compound & symmetry & case & theory & remark & result \\
\hline
YScHf & Cmcm & - & r2SCAN meta-GGA & - & avg. Bader vol. (Y) 30.8 Å^3; avg. Bader vol. (Sc) 15.6 Å^3; avg. Bader vol. (Hf) 32.9 Å^3 \\
monoclinic Ce$_{3}$Y$_{2}$ThN$_{6}$ & C2/m & - & r2SCAN meta-GGA & - & DOS(E$_{F}$) (with SOC) 0.50 per eV per atom \\
orthorhombic Na$_{3}$IBr$_{2}$ & Immm & - & r²SCAN + spin-orbit coupling & - & r2SCAN+SOC band gap 4.27 eV \\
tetragonal CaInSn$_{2}$ & P4/mmm & - & r2SCAN meta-GGA & - & Ca 3d contribution to N(E$_{F}$) in states per eV per Ca atom 0.31; In 5s contribution to N(E$_{F}$) in states per eV per In atom 0.10; In 5p contribution to N(E$_{F}$) in states per eV per In atom 0.36; Sn 5s contribution to N(E$_{F}$) in states per eV per Sn atom 0.075; Sn 5p contribution to N(E$_{F}$) in states per eV per Sn atom 0.37 \\
monoclinic ordered Y$_{3}$AuSe$_{1.5}$S$_{0.5}$ & C2/m & - & r2SCAN meta-GGA & metallic, and in good metals electrons carry most of the heat & B/G 2.03; longitudinal sound velocity 4.30 km s⁻¹; transverse speed of sound 2.34 km s⁻¹; mean acoustic wave velocity 2.62 km s⁻¹; characteristic Debye temperature Θ 269 K; glass limit of κ$_{lat}$ 0.60 W/mK \\
triclinic BaB$_{2}$Te$_{2}$S$_{6}$ & P$\bar{1}$ & - & HSE06 hybrid DFT & - & theoretical band gap 1.2 eV \\
tetragonal CoRh$_{5}$Ir$_{4}$ & P4/mmm & recoil-free γ-ray resonance absorption by iridium-193 & r2SCAN meta-GGA & - & average Mössbauer isomer shift (IS) referenced to iridium metal 0.47 mm/s \\
monoclinic CeYCl$_{3}$ & C2/m & - & r²SCAN+U shifted to the HSE06 gap & - & static index of refraction (electronic only) 2.75; electronic contribution to the dielectric constant 7.54; n(589 nm) 2.04; birefringence Δn at long wavelengths 0.432; Δn(589 nm) 0.660; threshold energy for direct absorption of 1 per micrometer 1.19 eV \\
ZnMnAl4Se8 & C2 & - & r2SCAN meta-GGA & - & site-averaged Mn spin moment (incl. induced contributions) 5 Bohr magnetons \\
SrCu11 & I41/amd & - & r2SCAN meta-GGA & - & spectral width of the indefinite-permittivity range 0.00 eV; average interband ε₂ between 800 and 2500 nm 45 \\
Ti5NiGa4 & P4/mmm & - & r2SCAN meta-GGA & - & cell volume per atom 15 A^3/atom \\
tetragonal strontium molybdenum trioxide (SrMoO$_{3}$) & P4/mmm & - & r²SCAN+U & - & C11 322 GPa; C12 105 GPa; C13 90.9 GPa; C33 441 GPa; C44 70.5 GPa; C66 67.0 GPa \\